{"compound": "Cl1 Cu1 Se1 Te1", "space_group": "P2₁/c, No. 14", "system": "sheet, 3 layers", "method": "r²SCAN+D4", "electron affinity (EA) [eV]": 4.42}
{"compound": "La2 P1 Sr1", "space_group": "R3m, No. 160", "method": "GGA-PBEsol", "min. optical phonon freq. at Γ (imag. as negative) [1/cm]": 28.54}
{"compound": "La2 S3", "space_group": "C2/m, No. 12", "system": "neutral interstitial sulfur (Sᵢ), 30-atom cell, La-rich", "method": "r²SCAN", "E_f [eV]": 4.30}
{"compound": "Mo3 Re1 S10 W1", "space_group": "Cm, No. 8", "system": "sheet, 1 layer", "method": "r²SCAN+D3(BJ)", "computed VBM–CBM gap [eV]": 0.00}
{"compound": "Mn1 Mo1 Nb1 V5", "space_group": "Amm2, No. 38", "method": "r²SCAN", "crystal density [g/cc]": 7.522, "average nearest-neighbor distance [Å]": 2.560, "unit cell dimension a [Å]": 2.999, "b [Å]": 6.007, "length of lattice vector c [Å]": 12.22, "mean bond length at the Nb site for 14-fold coordination [Å]": 2.829}
{"compound": "Fe3 Ir1", "space_group": "R3̄m, No. 166", "method": "GGA-PBEsol", "remark": "without LO-TO splitting", "highest Γ-point phonon frequency [1/cm]": 303}
{"compound": "TaVAl", "space_group": "Imma", "method": "r²SCAN", "unit cell dimension a [Å]": 4.971, "b [Å]": 5.077, "length of lattice vector c [Å]": 7.310}
{"compound": "Hf5 N4", "space_group": "R3̄m, No. 166", "method": "PET-OMAD-S (machine-learned potential)", "formation energy [eV/atom]": -1.75}
{"compound": "As2 La6 S3 Se1", "space_group": "C2/m, No. 12", "system": "neutral interstitial sulfur (Sᵢ), 36-atom cell, from the pure elements", "method": "GGA-PBEsol", "E_f [eV]": 0.02}
{"compound": "Cd3 Se2 Te1", "space_group": "I4̄m2, No. 119", "method": "RS-DDH", "computed largest energy gap near the Fermi level [eV]": 1.414, "computed E_LUMO − E_HOMO [eV]": 1.414}
{"compound": "Au1 In3 Zr4", "space_group": "P4/mmm, No. 123", "system": "substitutional sodium impurity at the zirconium site (NaZr) (next to 8 In and 4 Zr), 1 in 16", "method": "PET-MAD-S 1.6 (machine-learned potential)", "energy of substitution [eV]": 0.86}
{"compound": "Ir1 La3 Ni2 Zn3", "space_group": "P6̄2m, No. 189", "system": "(101̄0)-oriented surface, 18.5 Å film", "method": "r²SCAN", "electronic DOS in a window of about ±0.2 eV centered on the Fermi energy [states/eV per atom]": 0.659}